First-principles data

C on O's site with added H near the interface of amorphous SiO2 on amorphous InGaZnO4 (model 2), 1.7 Å into the amorphous SiO2 from interface 1
functional: HISS
remark: one site in one model; a metastable level in HSE06; the passivant doesn't stay bonded at the defect; includes a wider rearrangement of the stack; an unsure charge correction; the same calculation in HSE06 missed its lab check
transition level above valence band of amorphous InGaZnO4 (+4/+3): 2.67 eV

W replacing Ga near the interface of an amorphous HfO2 layer on amorphous InGaZnO4, at a depth of 2.8 Å in amorphous InGaZnO4 from interface 1
functional: TASK
remark: one site in one model; a metastable level in HSE06; the glass itself may hold the carrier; includes a wider rearrangement of the stack
transition level above valence band of amorphous InGaZnO4 (+3/+2): 2.41 eV

O-deficient site (V_O) with added N close to the a-Al2O3/a-InGaZnO4 interface, at a depth of 2.0 Å in amorphous Al2O3 from interface 1
functional: r2SCAN
remark: one site in one model; one charge is only metastable; the defect moves or rebonds away from this site; includes a wider rearrangement of the stack; an unsure charge correction; the same calculation in HSE06 missed its lab check
transition level above valence band of amorphous InGaZnO4 (+4/+3): 1.63 eV